First-principles data

reaction of Si(OH)3-N(SiH3)2 (Si3N4 cluster model) with two HF in water to break the Si–N bond, associative reaction path, 1 M etchant as a preformed complex, 3 added explicit waters by ωB97M-V/C-PCM//B3LYP-D4 (remark: this method missed its lab check) => Gibbs free energy of the reactant complex relative to the separated reactants at 25 °C 37.1 kJ/mol, ΔG of TS1 for Si-F bond formation at 25 °C with respect to the separate reactants 73.6 kJ/mol, Gibbs energy change from the separated reactants to the first intermediate (adduct) at 25 °C 40.9 kJ/mol, ΔG of the second intermediate vs. separated reactants (adduct, 25 °C) 26.4 kJ/mol, Gibbs free energy of TS3 (H transfer) relative to the separated reactants at 25 °C 57.4 kJ/mol, Gibbs energy of the third reaction intermediate (adduct) minus the summed Gibbs energies of the individual reactants at 25 °C 41.2 kJ/mol
cleavage of the Si–N bond by HF in water for the Si(CH2SiH3)(OH)2-NHSiH3 cluster model of SiCN, 3 additional explicit water molecules, 1 M etchant, associative mechanism by PBE0-D3(BJ)/SMD//B3LYP-D4 (remark: this method missed its lab check) => Gibbs free energy of the reactant complex relative to the separated reactants at 25 °C 23.4 kJ/mol, ΔG of TS1 for Si-F bond formation at 25 °C with respect to the separate reactants 55.2 kJ/mol, relative Gibbs energy of the intermediate adduct (25 °C, separated reactants taken as zero) -0.9 kJ/mol, Gibbs free energy change ΔG on going from the separated reactants to the second TS (Si–N scission) at 25 °C 2.8 kJ/mol, Gibbs free energy of the product complex relative to the separated reactants at 25 °C -37.7 kJ/mol
oxidative attack of aqueous H2O2, accompanied by the H3O⁺ ion, on the Ge–Si bond of the GeH2(SiH3)-SiH3 cluster representing SiGe, 3 more explicit waters, c(etchant) = 1 mol/L, etchant preassembled, oxidation in one step by PBE0-D3(BJ)/SMD//B3LYP-D4 (remark: this method missed its lab check) => Gibbs free energy of the reactant complex relative to the separated reactants at 25 °C 21.6 kJ/mol, Gibbs energy of the transition state relative to the separated reactants (Ge-O forms, Si-O forms, Ge-Si breaks, O-O breaks and 2 H transfers, 25 °C) 121.3 kJ/mol, Gibbs free energy of the product complex relative to the separated reactants at 25 °C -392.1 kJ/mol
aqueous SiH(SiH3)2–Cl + H2O reaction (Si–Cl cleavage, cluster model of Si following a halogen etch), 3 additional explicit water molecules, pure water, associative mechanism by PBE0-D3(BJ)/SMD//B3LYP-D4 (remark: this method missed its lab check) => Gibbs free energy of the reactant complex relative to the separated reactants at 25 °C 23.1 kJ/mol, relative Gibbs energy of the intermediate adduct (25 °C, separated reactants taken as zero) 20.6 kJ/mol, free energy of the second transition state (Si–Cl bond breaking and hydrogen transfer) with respect to the isolated reactants at 25 °C 22.0 kJ/mol, Gibbs free energy of the product complex relative to the separated reactants at 25 °C 2.9 kJ/mol
In–N bond cleavage in In(OH)2(H2O)-NHIn(OH)2(H2O) (a cluster model of InN) by HF2⁻ in aqueous solution, 1 M etchant, 3 more waters treated explicitly, bond from the metal to the incoming group forms first by r2SCAN-D4/SMD//B3LYP-D4 (remark: this method missed its lab check; includes the metal's uptake of water; the metal may hold too few waters; forms with a further bridge, which can be much lower, were left out) => Gibbs free energy of the reactant complex relative to the separated reactants at 25 °C -51.5 kJ/mol, ΔG of TS1 for In-F bond formation at 25 °C with respect to the separate reactants -30.3 kJ/mol, Gibbs free energy of the first intermediate (bond intact, new non-water ligand on the metal) relative to the separated reactants at 25 °C -68.7 kJ/mol, Gibbs energy of the In–F bond-forming transition state (TS2) at 25 °C measured from the reactants at infinite separation -21.3 kJ/mol, relative Gibbs energy ΔG of INT2 (bond uncleaved, incoming non-water group bound to the metal, 25 °C, separated reactants as zero) -76.8 kJ/mol, Gibbs free energy of TS3 (In-N bond cleavage) relative to the separated reactants at 25 °C -5.7 kJ/mol
aqueous cleavage of the Si-C bond of Si(OH)3-CH=CH2 (a cluster model of a low-k film, as made or after a plasma) by OH⁻, 3 additional explicit water molecules, 1 M etchant, associative mechanism by PBE0-D3(BJ)/SMD//B3LYP-D4 (remark: this method missed its lab check) => Gibbs free energy of the reactant complex relative to the separated reactants at 25 °C -10.2 kJ/mol, ΔG of TS1 for Si-O bond formation at 25 °C with respect to the separate reactants 52.3 kJ/mol, relative Gibbs energy of the intermediate adduct (25 °C, separated reactants taken as zero) 34.1 kJ/mol, ΔG of TS2 vs. separated reactants (Si–C cleavage + H transfer, 25 °C) 104.5 kJ/mol, Gibbs free energy of the product complex relative to the separated reactants at 25 °C -93.4 kJ/mol
aqueous oxidation of the Si-Si bond of Si(OH)3-SiH3 (a cluster model of silicon) by H2O2 with F⁻, 3 extra explicit H2O, preassociated etchant at 1 mol/L, multistep oxidation by ωB97M-V/SMD//B3LYP-D4 (remark: this method missed its lab check) => Gibbs free energy of the reactant complex relative to the separated reactants at 25 °C 5.5 kJ/mol, Gibbs activation energy ΔG‡ of TS1 measured from the separate reactants (2 H transfers with formation of the Si-O bond, 25 °C) 59.8 kJ/mol, relative Gibbs energy of the intermediate adduct (25 °C, separated reactants taken as zero) 50.7 kJ/mol, ΔG(TS2) vs. separated reactants (Si–O formation, Si–Si and O–O scission, H transfer, 25 °C) 78.2 kJ/mol, Gibbs free energy of the product complex relative to the separated reactants at 25 °C -545.0 kJ/mol
aqueous-phase scission of the Si-C linkage by OH⁻ in the Si(OH)3-CH3 cluster representing an organosilicate low-κ dielectric, 3 additional explicit water molecules, 1 M etchant, associative mechanism by ωB97M-V/SMD//B3LYP-D4 (remark: this method missed its lab check) => Gibbs free energy of the reactant complex relative to the separated reactants at 25 °C 0.1 kJ/mol, ΔG of TS1 for Si-O bond formation at 25 °C with respect to the separate reactants 50.7 kJ/mol, relative Gibbs energy of the intermediate adduct (25 °C, separated reactants taken as zero) 36.7 kJ/mol, ΔG of TS2 vs. separated reactants (Si–C cleavage + H transfer, 25 °C) 123.7 kJ/mol, Gibbs free energy of the product complex relative to the separated reactants at 25 °C -99.9 kJ/mol
aqueous cleavage of the Ti-N bond of Ti(OH)3-NHTi(OH)3 (a cluster model of the oxidised surface of a nitride of Ti) by HO2⁻ (keeping its O-O bond), 1 M etchant, 3 more waters treated explicitly, bond from the metal to the incoming group forms first by ωB97M-V/SMD//B3LYP-D4 (remark: this method missed its lab check; includes the metal's uptake of water; the metal may hold too few waters; forms with a further bridge, which can be much lower, were left out) => Gibbs free energy of the reactant complex relative to the separated reactants at 25 °C -57.4 kJ/mol, ΔG of TS1 for Ti-O bond formation at 25 °C with respect to the separate reactants -34.8 kJ/mol, Gibbs free energy of the first intermediate (bond intact, new non-water ligand on the metal) relative to the separated reactants at 25 °C -51.5 kJ/mol, relative Gibbs energy of TS2 (2 H transfers, 25 °C, separated reactants = 0) -30.3 kJ/mol, relative Gibbs energy ΔG of INT2 (bond uncleaved, incoming non-water group bound to the metal, 25 °C, separated reactants as zero) -57.9 kJ/mol, Gibbs free energy of TS3 (Ti-N bond cleavage) relative to the separated reactants at 25 °C -57.7 kJ/mol
aqueous cleavage of the Si-P bond of SiH2(OH)-PH2 (a cluster model of phosphorus-doped silicon) by HF2⁻, 3 additional explicit water molecules, 1 M etchant, associative mechanism by ωB97M-V/SMD//B3LYP-D4 (remark: this method missed its lab check) => Gibbs free energy of the reactant complex relative to the separated reactants at 25 °C 18.9 kJ/mol, relative Gibbs energy of the intermediate adduct (25 °C, separated reactants taken as zero) 30.5 kJ/mol, free energy of the second transition state (Si–P bond breaking and hydrogen transfer) with respect to the isolated reactants at 25 °C 38.6 kJ/mol, Gibbs free energy of the product complex relative to the separated reactants at 25 °C -84.3 kJ/mol
the aqueous cleavage of the Si-Cl bond of Si(OH)3-Cl by water, 3 further explicit waters, in pure water, associative path by ωB97M-V/C-PCM//B3LYP-D4 (remark: this method missed its lab check) => Gibbs free energy of the reactant complex relative to the separated reactants at 25 °C 6.4 kJ/mol, ΔG of TS1 for Si-O bond formation at 25 °C with respect to the separate reactants 40.1 kJ/mol, relative Gibbs energy of the intermediate adduct (25 °C, separated reactants taken as zero) 17.3 kJ/mol, Gibbs free energy change ΔG on going from the separated reactants to the second TS (Si–Cl scission) at 25 °C 18.6 kJ/mol, Gibbs free energy of the product complex relative to the separated reactants at 25 °C -15.6 kJ/mol
aqueous cleavage of the Si-O bond of Si(CH2NH2)(OH)2-OSiH3 (a cluster model of a low-k film or a silane's monolayer) by acid hydrolysis with H3O⁺, 3 additional explicit water molecules, 1 M etchant, associative mechanism by r2SCAN-D4/SMD//B3LYP-D4 (remark: this method missed its lab check) => Gibbs free energy of the reactant complex relative to the separated reactants at 25 °C -61.3 kJ/mol, relative Gibbs energy of the intermediate adduct (25 °C, separated reactants taken as zero) 2.5 kJ/mol, Gibbs free energy of the product complex relative to the separated reactants at 25 °C -49.0 kJ/mol
Ge-Ge bond-breaking attack of OH⁻(aq) on the Ge(GeH3)F2-GeH3 cluster model of germanium, 3 additional explicit water molecules, 1 M etchant, associative mechanism by LC-ωPBE-D3(BJ)/SMD//B3LYP-D4 (remark: this method missed its lab check) => Gibbs free energy of the reactant complex relative to the separated reactants at 25 °C 41.7 kJ/mol, Gibbs energy change from the separated reactants to the first intermediate (adduct) at 25 °C -37.9 kJ/mol, Gibbs free energy of the second intermediate (bond cleaved, new group on the central atom) relative to the separated reactants at 25 °C 68.8 kJ/mol, Gibbs free energy of TS3 (H transfer) relative to the separated reactants at 25 °C 74.4 kJ/mol, Gibbs free energy of the product complex relative to the separated reactants at 25 °C -51.7 kJ/mol
HF-aided aqueous reaction of water with the SiO2 model cluster SiF3-OSi(OH)3 that breaks the Si–O bond, 3 additional explicit water molecules, 1 M etchant, associative mechanism by r2SCAN-D4/SMD//B3LYP-D4 (remark: this method missed its lab check) => Gibbs free energy of the reactant complex relative to the separated reactants at 25 °C 10.7 kJ/mol, free energy of TS1 (Si–O formation with H transfer) relative to the isolated reactants at 25 °C 22.1 kJ/mol, Gibbs energy change from the separated reactants to the first intermediate (adduct) at 25 °C 13.7 kJ/mol, ΔG of the second intermediate vs. separated reactants (adduct, 25 °C) 4.1 kJ/mol, Gibbs energy of the third reaction intermediate (adduct) minus the summed Gibbs energies of the individual reactants at 25 °C 22.0 kJ/mol, ΔG(isolated reactants → Si–O cleavage TS4) at 25 °C 29.2 kJ/mol
Si–N bond cleavage in the silicon oxynitride cluster model Si(OSiH3)(NH2)2-NHSiH3 by HF in aqueous solution, 3 additional explicit water molecules, 1 M etchant, associative mechanism by r2SCAN-D4/SMD//B3LYP-D4 (remark: this method missed its lab check) => Gibbs free energy of the reactant complex relative to the separated reactants at 25 °C 4.6 kJ/mol, ΔG of TS1 for Si-F bond formation at 25 °C with respect to the separate reactants 12.3 kJ/mol, Gibbs energy change from the separated reactants to the first intermediate (adduct) at 25 °C -44.3 kJ/mol, ΔG(isolated reactants → TS2) at 25 °C (Si-O formation and 2 H transfers in TS2) 15.3 kJ/mol, ΔG of the second intermediate vs. separated reactants (adduct, 25 °C) -66.2 kJ/mol, Gibbs energy of the third reaction intermediate (adduct) minus the summed Gibbs energies of the individual reactants at 25 °C -31.4 kJ/mol
Si-N bond scission by aqueous HF in Si(NH2)2(OH)-NH2 (a model cluster for Si3N4), 3 additional explicit water molecules, 1 M etchant, associative mechanism by ωB97M-V/C-PCM//B3LYP-D4 (remark: this method missed its lab check) => Gibbs free energy of the reactant complex relative to the separated reactants at 25 °C -7.1 kJ/mol, ΔG of TS1 for Si-F bond formation at 25 °C with respect to the separate reactants 21.7 kJ/mol, Gibbs energy change from the separated reactants to the first intermediate (adduct) at 25 °C -43.2 kJ/mol, ΔG of the second intermediate vs. separated reactants (adduct, 25 °C) -42.7 kJ/mol, Gibbs free energy change ΔG on going from the separated reactants to the second TS (Si–N scission) at 25 °C -30.2 kJ/mol, Gibbs free energy of the product complex relative to the separated reactants at 25 °C -91.2 kJ/mol
Si-Ge bond oxidation by CH3CO3H(aq) (SiGe under native oxide, cluster model Si(OSiH3)3-GeH3), multistep oxidation in 1 M etchant with 3 extra explicit solvent waters by PBE0-D3(BJ)/SMD//B3LYP-D4 (remark: this method missed its lab check) => Gibbs free energy of the reactant complex relative to the separated reactants at 25 °C 26.2 kJ/mol, relative Gibbs energy of the intermediate adduct (25 °C, separated reactants taken as zero) 73.3 kJ/mol, Gibbs energy of the second transition state relative to the separated reactants (Ge-O forms, Si-Ge breaks, O-O breaks and 2 H transfers, 25 °C) 76.8 kJ/mol, Gibbs free energy of the product complex relative to the separated reactants at 25 °C -437.1 kJ/mol
aqueous-phase scission of the Si-C linkage by HF2⁻ in the Si(OSiH3)(OH)2-CH3 cluster representing an organosilicate low-κ dielectric, 3 additional explicit water molecules, 1 M etchant, associative mechanism by ωB97M-V/SMD//B3LYP-D4 (remark: this method missed its lab check) => Gibbs free energy of the reactant complex relative to the separated reactants at 25 °C 13.9 kJ/mol, free energy of TS1 (Si–F formation with H transfer) relative to the isolated reactants at 25 °C 92.8 kJ/mol, relative Gibbs energy of the intermediate adduct (25 °C, separated reactants taken as zero) 46.2 kJ/mol, ΔG of TS2 vs. separated reactants (Si–C cleavage + H transfer, 25 °C) 153.7 kJ/mol, Gibbs free energy of the product complex relative to the separated reactants at 25 °C -86.6 kJ/mol
the aqueous oxidation of the Si-Si bond of SiH3-SiH3 (a cluster model of silicon) by H2O2 with HCl, 3 further explicit waters, etchant at 1 mol/L, its parts already together, one-step oxidation by PBE0-D3(BJ)/SMD//B3LYP-D4 (remark: this method missed its lab check) => Gibbs free energy of the reactant complex relative to the separated reactants at 25 °C 31.9 kJ/mol, Gibbs energy of the transition state relative to the separated reactants (2 Si-O bonds form, Si-Si breaks, O-O breaks and H transfer, 25 °C) 124.0 kJ/mol, Gibbs free energy of the product complex relative to the separated reactants at 25 °C -454.5 kJ/mol
the aqueous cleavage of the Ga-As bond of Ga(OH)2(H2O)-AsH2 (a cluster model of GaAs) by OH⁻, no further explicit waters, etchant at 1 mol/L, hydrolysis by ωB97M-V/C-PCM//B3LYP-D4 (remark: this method missed its lab check; includes the metal's uptake of water; the metal may hold too few waters; with so few waters the separated reactants lie too high, so the etchant seems too reactive) => Gibbs free energy of the reactant complex relative to the separated reactants at 25 °C -129.0 kJ/mol, ΔG‡ of the first step (concerted Ga–O formation and Ga–As cleavage) measured from the separated reactants at 25 °C -39.8 kJ/mol, Gibbs energy of the intermediate relative to the separated reactants (with the bond broken and no new group other than water on the metal, 25 °C) -58.9 kJ/mol, Gibbs free energy of the product complex relative to the separated reactants at 25 °C -116.1 kJ/mol
cleavage of the Si–N bond by HF in water for the Si(CH3)(OH)2-NHSiH3 cluster model of SiCN, 3 additional explicit water molecules, 1 M etchant, associative mechanism by PBE0-D3(BJ)/SMD//B3LYP-D4 (remark: this method missed its lab check) => Gibbs free energy of the reactant complex relative to the separated reactants at 25 °C 24.1 kJ/mol, ΔG of TS1 for Si-F bond formation at 25 °C with respect to the separate reactants 52.7 kJ/mol, relative Gibbs energy of the intermediate adduct (25 °C, separated reactants taken as zero) 2.7 kJ/mol, Gibbs free energy change ΔG on going from the separated reactants to the second TS (Si–N scission) at 25 °C 10.1 kJ/mol, Gibbs free energy of the product complex relative to the separated reactants at 25 °C -35.0 kJ/mol
the aqueous cleavage of the Ge-Si bond of Ge(GeH3)2(OH)-SiH3 (a cluster model of SiGe) by OH⁻, 3 further explicit waters, etchant at 1 mol/L, associative path by r2SCAN-D4/SMD//B3LYP-D4 (remark: this method missed its lab check) => Gibbs free energy of the reactant complex relative to the separated reactants at 25 °C 5.2 kJ/mol, free energy of TS1 (Ge–O formation with H transfer) relative to the isolated reactants at 25 °C 27.8 kJ/mol, Gibbs energy change from the separated reactants to the first intermediate (adduct) at 25 °C 32.7 kJ/mol, Gibbs free energy change ΔG on going from the separated reactants to the second TS (Ge–Si scission) at 25 °C 85.7 kJ/mol, Gibbs free energy of the second intermediate (bond cleaved, new group on the central atom) relative to the separated reactants at 25 °C 77.7 kJ/mol, Gibbs free energy of TS3 (H transfer) relative to the separated reactants at 25 °C 75.5 kJ/mol
the aqueous cleavage of the Si-Sn bond of Si(OH)3-SnH3 (a cluster model of SiGeSn) by F⁻, 3 further explicit waters, etchant at 1 mol/L, associative path by LC-ωPBE-D3(BJ)/SMD//B3LYP-D4 (remark: this method missed its lab check) => Gibbs free energy of the reactant complex relative to the separated reactants at 25 °C 21.5 kJ/mol, ΔG of TS1 for Si-F bond formation at 25 °C with respect to the separate reactants 43.0 kJ/mol, Gibbs energy change from the separated reactants to the first intermediate (adduct) at 25 °C 30.9 kJ/mol, Gibbs free energy of the second intermediate (bond cleaved, new group on the central atom) relative to the separated reactants at 25 °C -3.4 kJ/mol, Gibbs free energy of TS3 (H transfer) relative to the separated reactants at 25 °C 20.3 kJ/mol, Gibbs free energy of the product complex relative to the separated reactants at 25 °C -52.3 kJ/mol
breaking of the germanium–oxygen bond of Ge(OH)3-OSiH3, a cluster mimicking the oxide formed from SiGe, by the Cl⁻ ion in water, 3 additional explicit water molecules, 1 M etchant, associative mechanism by ωB97M-V/SMD//B3LYP-D4 (remark: this method missed its lab check) => Gibbs free energy of the reactant complex relative to the separated reactants at 25 °C 8.4 kJ/mol, ΔG of TS1 for Ge-Cl bond formation at 25 °C with respect to the separate reactants 34.5 kJ/mol, relative Gibbs energy of the intermediate adduct (25 °C, separated reactants taken as zero) 30.8 kJ/mol, Gibbs free energy change ΔG on going from the separated reactants to the second TS (Ge–O scission) at 25 °C 80.0 kJ/mol, Gibbs free energy of the product complex relative to the separated reactants at 25 °C 35.7 kJ/mol
HF-mediated Si–N bond breaking with H3O⁺ participation in the Si(NH2)3-NH2 cluster model of SiN_x in aqueous media, associative reaction path, 1 M etchant as a preformed complex, 3 added explicit waters by LC-ωPBE-D3(BJ)/SMD//B3LYP-D4 (remark: this method missed its lab check) => Gibbs free energy of the reactant complex relative to the separated reactants at 25 °C -50.7 kJ/mol, ΔG of TS1 for Si-O bond formation at 25 °C with respect to the separate reactants -40.9 kJ/mol, Gibbs energy change from the separated reactants to the first intermediate (adduct) at 25 °C -84.7 kJ/mol, relative Gibbs energy of TS2 (hydrogen transfer, 25 °C, separated reactants as zero) -74.0 kJ/mol, ΔG of the second intermediate vs. separated reactants (adduct, 25 °C) -108.5 kJ/mol, Gibbs free energy of TS3 (2 H transfers) relative to the separated reactants at 25 °C -100.8 kJ/mol
the aqueous cleavage of the Si-N bond of SiCl(OH)2-NHSiH3 (a cluster model of nitride with leftover Cl) by F⁻, 3 further explicit waters, etchant at 1 mol/L, associative path by r2SCAN-D4/SMD//B3LYP-D4 (remark: this method missed its lab check) => Gibbs free energy of the reactant complex relative to the separated reactants at 25 °C 1.0 kJ/mol, ΔG of TS1 for Si-F bond formation at 25 °C with respect to the separate reactants 21.3 kJ/mol, relative Gibbs energy of the intermediate adduct (25 °C, separated reactants taken as zero) -14.6 kJ/mol, Gibbs free energy of TS2 (Si–N bond cleavage with 2 H transfers) relative to the separated reactants at 25 °C 60.3 kJ/mol, Gibbs free energy of the product complex relative to the separated reactants at 25 °C -34.2 kJ/mol
Ge–H oxidation reaction of GeH3-H with the HO2⁻ ion in aqueous solution, oxidation in a single elementary step, 1 molar etchant, 3 more waters included explicitly by ωB97M-V/C-PCM//B3LYP-D4 (remark: this method missed its lab check) => Gibbs free energy of the reactant complex relative to the separated reactants at 25 °C 26.9 kJ/mol, Gibbs free energy of the product complex relative to the separated reactants at 25 °C -342.7 kJ/mol
the aqueous cleavage of the Si-H bond of Si(OSiH3)(SiH3)(OH)-H (a cluster model of silicon with oxygen) by water, 3 further explicit waters, in pure water, associative path by DLPNO-CCSD(T)/CBS//B3LYP-D4 plus ωB97M-V/SMD solvation (remark: this method missed its lab check) => Gibbs free energy of the reactant complex relative to the separated reactants at 25 °C 19.1 kJ/mol, Gibbs activation energy ΔG‡ of TS1 measured from the separate reactants (2 H transfers with formation of the Si-O bond, 25 °C) 99.8 kJ/mol, relative Gibbs energy of the intermediate adduct (25 °C, separated reactants taken as zero) 92.8 kJ/mol, Gibbs free energy of TS2 (Si–H bond cleavage with H transfer) relative to the separated reactants at 25 °C 103.4 kJ/mol, Gibbs free energy of the product complex relative to the separated reactants at 25 °C -71.6 kJ/mol
attack of HF2⁻ on Si(CH2SiH3)2F-CH2SiH3 (a cluster representing SiC or SiCO) with Si–C cleavage in water, adduct-free direct pathway, 1 M etchant, 3 added explicit waters by ωB97M-V/SMD//B3LYP-D4 (remark: this method missed its lab check) => Gibbs free energy of the reactant complex relative to the separated reactants at 25 °C 26.6 kJ/mol, Gibbs energy of the transition state relative to the separated reactants (Si-F forms, Si-C breaks and H transfer, 25 °C) 153.7 kJ/mol, Gibbs free energy of the product complex relative to the separated reactants at 25 °C -73.2 kJ/mol
aqueous-phase attack of the HF2⁻ ion that cleaves the Si–N bond of Si(NHSiH3)2F-NHSiH3 (a cluster representing silicon nitride), 3 additional explicit water molecules, 1 M etchant, associative mechanism by DLPNO-CCSD(T)/CBS//B3LYP-D4 plus ωB97M-V/SMD solvation (remark: this method missed its lab check) => Gibbs free energy of the reactant complex relative to the separated reactants at 25 °C 25.1 kJ/mol, ΔG of TS1 for Si-F bond formation at 25 °C with respect to the separate reactants 44.0 kJ/mol, Gibbs energy change from the separated reactants to the first intermediate (adduct) at 25 °C 15.4 kJ/mol, relative Gibbs energy of TS2 (2 H transfers, 25 °C, separated reactants = 0) 38.7 kJ/mol, ΔG of the second intermediate vs. separated reactants (adduct, 25 °C) 0.4 kJ/mol, Gibbs free energy of TS3 (Si-N bond cleavage) relative to the separated reactants at 25 °C 11.2 kJ/mol
cleavage of the Al–O bond of [Al(OH)3-OSi(OH)3]⁻ (a cluster model for aluminum silicate) by OH⁻ in water, with 3 extra water molecules treated explicitly, 1 mol L⁻¹ etchant, via hydrolysis by ωB97M-V/C-PCM//B3LYP-D4 (remark: this method missed its lab check; continuum solvation is poor at so high a charge; includes the metal's uptake of water; the metal may hold too few waters; forms with a further bridge, which can be much lower, were left out) => Gibbs free energy of the reactant complex relative to the separated reactants at 25 °C -3.9 kJ/mol, G(TS) − ΣG(isolated reactants) for Al–O bond cleavage at 25 °C 41.4 kJ/mol, Gibbs free energy of the product complex relative to the separated reactants at 25 °C 16.9 kJ/mol
NH3-mediated water attack that cleaves the Si–C bond of Si(OH)3-CH3 (a molecular model of a low-κ organosilicate) in aqueous solution, 3 additional explicit water molecules, 1 M etchant, associative mechanism by LC-ωPBE-D3(BJ)/SMD//B3LYP-D4 (remark: this method missed its lab check) => Gibbs free energy of the reactant complex relative to the separated reactants at 25 °C 15.0 kJ/mol, free energy of TS1 (Si–O formation with H transfer) relative to the isolated reactants at 25 °C 67.6 kJ/mol, relative Gibbs energy of the intermediate adduct (25 °C, separated reactants taken as zero) 68.8 kJ/mol, ΔG of TS2 vs. separated reactants (Si–C cleavage + H transfer, 25 °C) 172.9 kJ/mol, Gibbs free energy of the product complex relative to the separated reactants at 25 °C -69.1 kJ/mol